Computed values

| Crystal | Functional | Formation energy [eV/atom] |
|---|---|---|
| PbSb2O6-type CaSb2O6 | r2SCAN meta-GGA | -2.07 |